Compound, System, Method, Remark, Vbi at D = 0 (top electron barrier minus bottom) [V]
short-circuited Mo(110)/wurtzite Al₀.₆₇Sc₀.₃₃N(0001)/Mo(110) capacitor, "8 cation planes thick, ordered alloy with zigzag chains of the rarer cation, bcc Mo strained to fit the film, abrupt single-domain model, with 1/3 N added for each outermost cation at its top interface", RPBE on r²SCAN+rVV10 geometries, "not checked against measurements; an electrode reconstructed; such voltages were far off in lab checks, mostly with the wrong sign", 0.13
shorted capacitor of polar (Pca21) Hf0.5Zr0.5O2 (001) on Ti-ended TiN(111) and under Pd(111), "8 cation planes thick, ordered alloy, rock-salt TiN and fcc Pd strained to fit the film, abrupt single-domain model, polarization counted from cubic fluorite", PBEsol on r²SCAN+rVV10 geometries, "not checked against measurements; the top electrode is strained by up to 5.4%; such voltages were far off in lab checks, mostly with the wrong sign", 1.69
short-circuited TiN(111)/Pca2_1-Hf₀.₅Zr₀.₅O₂(001)/TiN(111) heterostructure with each electrode terminated by its Ti plane, "8 cation planes thick, ordered alloy, rock-salt TiN strained to fit the film, abrupt single-domain model, polarization counted from cubic fluorite, with Al in place of the metal of the electrode's first plane at its top interface", TASK on r²SCAN+rVV10 geometries, "not checked against measurements; electrons in the film probably pin an interface's barrier; such voltages were far off in lab checks, mostly with the wrong sign", -0.13
zero-bias MIM junction of FE Hf₀.₅Zr₀.₅O₂(001) (Pca2_1) with W(110) on both sides, "8 cation planes thick, ordered alloy, bcc W strained to fit the film, abrupt single-domain model, polarization counted from cubic fluorite, with W in place of all the outermost cations and 1 O added for each outermost cation at its top interface", r²SCAN+rVV10, "not checked against measurements; such voltages were far off in lab checks, mostly with the wrong sign", 0.24
polar o-phase (Pca21) Hf₀.₅Zr₀.₅O₂ (111) layer between two grounded Pt (111) contacts, "6 cation planes thick, ordered alloy, fcc Pt strained to fit the film, abrupt single-domain model, polarization counted from cubic fluorite, with W in place of all the outermost cations and 1 O added for each outermost cation at its top interface", r²SCAN+rVV10, "not checked against measurements; an electrode reconstructed; sensitive to spin; such voltages were far off in lab checks, mostly with the wrong sign", -0.36
shorted metal/ferroelectric/metal capacitor with a tetragonal PbTiO₃ (001) film (space group P4mm) between a SrO-ended SrRuO₃(001) bottom contact and a Pd(001) top contact, "17 cation planes thick, ending in TiO2, cubic perovskite SrRuO3 and fcc Pd strained to fit the film, abrupt single-domain model", TASK on r²SCAN+rVV10 geometries, "not checked against measurements; sensitive to spin; a band edge is near the Fermi level in r2SCAN+rVV10, so carriers may spill into the film; carriers spilled into the film in r2SCAN+rVV10, so barriers and fields reflect a pinned band edge, not the interface; such voltages were far off in lab checks, mostly with the wrong sign", -0.37
polar Pca2_1 Hf₀.₅Zr₀.₅O₂(001) slab between two RuAl(110) electrodes held at the same potential, "8 cation planes thick, ordered alloy, CsCl-type RuAl strained to fit the film, abrupt single-domain model, polarization counted from cubic fluorite, with 1/2 F added for each outermost cation at its top interface", RPBE on r²SCAN+rVV10 geometries, "not checked against measurements; such voltages were far off in lab checks, mostly with the wrong sign", 0.13
short-circuited Pt(111)/wurtzite AlN(0001)/Pt(111) capacitor, "8 cation planes thick, fcc Pt strained to fit the film, single domain, with 1/3 F added for each outermost cation at its top interface", LDA on r²SCAN+rVV10 geometries, "not checked against measurements; an electrode reconstructed; an interface reacted; such voltages were far off in lab checks, mostly with the wrong sign", -0.49
a shorted capacitor of wurtzite AlN (0001) between Ti-ended TiN(111) electrodes, "8 cation planes thick, rock-salt TiN strained to fit the film, abrupt single-domain model, with 1/3 N added for each outermost cation at its top interface", TASK on r²SCAN+rVV10 geometries, "not checked against measurements; such voltages were far off in lab checks, mostly with the wrong sign", 0.72
short-circuited Pt(111)/wurtzite Al₀.₆₇Sc₀.₃₃N(0001)/Pt(111) capacitor, "8 cation planes thick, ordered alloy with zigzag chains of the rarer cation, fcc Pt strained to fit the film, abrupt single-domain model, with W in place of the metal of the electrode's first plane at its top interface", RPBE on r²SCAN+rVV10 geometries, "not checked against measurements; an electrode reconstructed; such voltages were far off in lab checks, mostly with the wrong sign", -0.81
zero-bias MIM junction of FE HfO₂(111) (Pca2_1) with Ru(0001) on both sides, "6 cation planes thick, hcp Ru strained to fit the film, abrupt single-domain model, polarization counted from cubic fluorite, with 1/2 O added for each outermost cation at its top interface", LDA on r²SCAN+rVV10 geometries, "not checked against measurements; such voltages were far off in lab checks, mostly with the wrong sign", 0.38
zero-bias MIM junction of FE ZrO₂(001) (Pca2_1) with Mo(110) on both sides, "8 cation planes thick, bcc Mo strained to fit the film, abrupt single-domain model, polarization counted from cubic fluorite, with 1/2 O removed and 1/2 F added for each outermost cation at its top interface", PBEsol on r²SCAN+rVV10 geometries, "not checked against measurements; such voltages were far off in lab checks, mostly with the wrong sign", 0.05
a shorted capacitor of wurtzite Al0.67Sc0.33N (0001) between Ti-ended TiN(111) electrodes, "8 cation planes thick, ordered alloy with zigzag chains of the rarer cation, rock-salt TiN strained to fit the film, abrupt single-domain model, with 1 N removed and 1 O added for each outermost cation at its top interface", PBEsol on r²SCAN+rVV10 geometries, "not checked against measurements; the electrode is strained by up to 5.6%; a band edge is near the Fermi level in r2SCAN+rVV10, so carriers may spill into the film; such voltages were far off in lab checks, mostly with the wrong sign", -0.51
a shorted capacitor of wurtzite Al0.67Sc0.33N (0001) between W(110) electrodes, "8 cation planes thick, ordered alloy with zigzag chains of the rarer cation, bcc W strained to fit the film, abrupt single-domain model, with 1/3 N removed for each outermost cation at its top interface", LDA on r²SCAN+rVV10 geometries, "not checked against measurements; such voltages were far off in lab checks, mostly with the wrong sign", -0.17
zero-bias MIM junction of FE ZrO₂(111) (Pca2_1) with Ru(0001) on both sides, "6 cation planes thick, hcp Ru strained to fit the film, abrupt single-domain model, polarization counted from cubic fluorite, with 1/2 O removed for each outermost cation at its top interface", r²SCAN+rVV10, "not checked against measurements; such voltages were far off in lab checks, mostly with the wrong sign", -0.25